Computed values

crystal, system, method, remark, result
the reaction Rh(EtCp)(chd)* → Rh(cyclo[C(CHCH3)CHCHCHCH])(chd)* + H* on Rh(211) precovered with 7.9 O per nm², "1.78 nm² cell, chd: 1,3-cyclohexadiene", harmonic transition-state theory on rev-vdW-DF2, "this method missed its lab check on clean surfaces' barriers; the layer rearranges into a higher form than its reference, and a lower one may exist; an adsorbate's ring lies on the surface, and has nearly left its metal; may be too fast, as any rise to the separated fragments isn't counted", log10 of the forward rate constant in s⁻¹ (200 °C) 6.3; log10 of the forward rate constant in s⁻¹ (300 °C) 7.5; log10 of the forward rate constant in s⁻¹ (400 °C) 8.3
elementary step AlClI2* → AlClI* + I* on D0₂₃-type ZrAl3(110) with Al termination, -, harmonic transition-state theory on rev-vdW-DF2, this method missed its lab check on barriers; the saddle is mainly another motion than the bond's breaking, "log10 of the forward rate constant in s⁻¹ (200 °C) 12.0; log10 of the forward rate constant in s⁻¹ (300 °C) 12.1; log10 of the forward rate constant in s⁻¹ (400 °C) 12.1; log10 of the backward rate constant in s⁻¹ (300 °C, per site at unit coverages) 10.4; log10 of the reaction probability per collision from the gas (300 °C) 0.0"
the reaction Al(N(CH3)2)F2* → AlF2* + N(CH3)2* on Al-terminated NiAl(100), -, harmonic transition-state theory on rev-vdW-DF2, this method missed its lab check on barriers, "log10 of the forward rate constant in s⁻¹ (200 °C) 5.1; log10 of the forward rate constant in s⁻¹ (300 °C) 6.6; log10 of the forward rate constant in s⁻¹ (400 °C) 7.7; log10 of the backward rate constant in s⁻¹ (300 °C, per site at unit coverages) 8.4; log10 of the reaction probability per collision from the gas (300 °C) 0.0"
CCCH2CH2CHO(a) → CCCH2CH2CO(a) + H(a) on the Ir(100) facet, -, harmonic transition-state theory on optB88-vdW//rev-vdW-DF2, the same calculation in rev-vdW-DF2 missed its lab check on barriers, "log10 of the forward rate constant in s⁻¹ (200 °C) 13.0; log10 of the forward rate constant in s⁻¹ (300 °C) 13.1; log10 of the forward rate constant in s⁻¹ (400 °C) 13.1; log10 of the backward rate constant in s⁻¹ (300 °C, per site at unit coverages) 5.9"
reaction O2* → 2 O* on Ru(10-15) precovered with 0.6 cymene per nm², "1.69 nm² cell, cymene: p-cymene", harmonic transition-state theory on r2SCAN+rVV10//rev-vdW-DF2, the same calculation in rev-vdW-DF2 missed its lab check on clean surfaces' barriers; an adsorbed state may be short-lived; it may split as it lands; the search may have missed a lower arrangement of the layer, log10 of the forward rate constant in s⁻¹ (200 °C) 10.4; log10 of the forward rate constant in s⁻¹ (300 °C) 10.9; log10 of the forward rate constant in s⁻¹ (400 °C) 11.2
SiFI* → SiF* + I* on Si-terminated HfSi(210) (b < c < a), -, harmonic transition-state theory on RPBE//rev-vdW-DF2, -, "log10 of the forward rate constant in s⁻¹ (200 °C) 7.2; log10 of the forward rate constant in s⁻¹ (300 °C) 8.2; log10 of the forward rate constant in s⁻¹ (400 °C) 8.9; log10 of the backward rate constant in s⁻¹ (300 °C, per site at unit coverages) 8.8"
(CH3)3CNH2* → CH3C(CH2)(CH3)NH2* + H* on Mo(110) precovered with 8.0 Cl/nm², 1.12 nm² cell, harmonic transition-state theory on rev-vdW-DF2, "this method missed its lab check on clean surfaces' barriers; the layer rearranges into a higher form than its reference, and a lower one may exist; the barrier may be too high, as the path starts above the reactants' lowest state; may be too fast, as any rise to the separated fragments isn't counted", log10 of the forward rate constant in s⁻¹ (200 °C) -1.2; log10 of the forward rate constant in s⁻¹ (300 °C) 1.1; log10 of the forward rate constant in s⁻¹ (400 °C) 2.6
"Si2Cl6* dissociation to SiCl2SiCl3* + Cl* over Br-precovered (8.8 nm⁻²), Si-terminated C54-TiSi2(111)", 1.36 nm² cell, harmonic transition-state theory on optB88-vdW//rev-vdW-DF2, "the same calculation in rev-vdW-DF2 missed its lab check on clean surfaces' barriers; the surface itself rearranges; the layer rearranges into a lower form than its reference; the layer has a lower arrangement that the search missed; the barrier may be too high, as the path starts above the reactants' lowest state; counts from the reactant's rearranged layer; the top may be too high, as its layer is in a higher form than the reactant's; the search may have missed a lower arrangement of the layer; may include a further rebuilding of the surface; the layer is metastable; the barrier may be too low, as DFT didn't follow the whole path; may be too fast, as any rise to the separated fragments isn't counted", log10 of the forward rate constant in s⁻¹ (200 °C) -19.7; log10 of the forward rate constant in s⁻¹ (300 °C) -14.0; log10 of the forward rate constant in s⁻¹ (400 °C) -10.0
the reaction CH3N(CH3)CH2CH* → CH3N(CH3)CHCH* + H* on Co/Si-terminated CoSi2(110), -, harmonic transition-state theory on rev-vdW-DF2, this method missed its lab check on barriers, "log10 of the forward rate constant in s⁻¹ (200 °C) 6.6; log10 of the forward rate constant in s⁻¹ (300 °C) 7.8; log10 of the forward rate constant in s⁻¹ (400 °C) 8.6; log10 of the backward rate constant in s⁻¹ (300 °C, per site at unit coverages) 6.7"
formation of AlH2* and N(CH3)3* from AlH2(N(CH3)3)* on the (111)-oriented Pt surface, -, harmonic transition-state theory on RPBE//rev-vdW-DF2, "a pose with a barely broken bond is lower; the path may rise further; only an estimate, as no saddle converged; further bonds break past the saddle", log10 of the forward rate constant in s⁻¹ (200 °C) 7.6; log10 of the forward rate constant in s⁻¹ (300 °C) 8.4; log10 of the forward rate constant in s⁻¹ (400 °C) 9.0
the reaction SiH4* + Br* → SiH3* + HBr* on Sc/Si-terminated ScSi(010) (axes c < a < b), -, harmonic transition-state theory on RPBE//rev-vdW-DF2, -, "log10 of the forward rate constant in s⁻¹ (200 °C, per site at unit coverages) -14.0; log10 of the forward rate constant in s⁻¹ (300 °C, per site at unit coverages) -9.3; log10 of the forward rate constant in s⁻¹ (400 °C, per site at unit coverages) -6.0; log10 of the backward rate constant in s⁻¹ (300 °C, per site at unit coverages) 10.1"
decomposition of surface-bound SiCl2N(CH3)2 to surface-bound N(CH3)2 and SiCl2 on silicon-terminated Mo5Si3(110), -, harmonic transition-state theory on optB88-vdW//rev-vdW-DF2, the same calculation in rev-vdW-DF2 missed its lab check on barriers, "log10 of the forward rate constant in s⁻¹ (200 °C) 7.6; log10 of the forward rate constant in s⁻¹ (300 °C) 8.7; log10 of the forward rate constant in s⁻¹ (400 °C) 9.5; log10 of the backward rate constant in s⁻¹ (300 °C, per site at unit coverages) 3.2"